Computed values

When Au6 In3 Sb2(0 1 0) surface (space group P2_1/c) (11.3 Å film) is calculated with r2SCAN, the calculated band gap is 0.0 eV.
When Ta1 W6 (space group R-3) is calculated with BEEF-vdW, the calculated band gap is 0.0 eV.
When the (100) surface of SrAu5Zn (space group I-4m2) (10.7 Å film) is calculated with HSE06, the calculated band gap is 0.0 eV.
When a (100)-oriented film of Bi3 Pd2 Sr2 (about 11 Å thick (on the ordered crystal's own axes)) is calculated with PBEsol, the calculated band gap is 0.0 eV.